the Sr-Zn-Al compound SrZn3Al2 (Cmcm, no. 63) was studied in r2SCAN, where its resistivity times mean free path along worst axis equals 48.0 ×10⁻¹⁶ Ω m². Within r2SCAN, the Y-Sc-Cu compound YScCu3 (Cmcm, no. 63) is found to have a resistivity times mean free path along worst axis of 25.9 ×10⁻¹⁶ Ω m².